{"compound": "BiSb3Se4Te2", "space_group": "Pm", "method": "PET-OMAD-S+D3(BJ) (machine-learned potential)", "bulk modulus [GPa]": 48}